cesium bismuthide (space group Fm-3m); WC (remark: doubtful: the gap is so narrow that the bands may be inverted); mean electron effective mass: 0.11 electron masses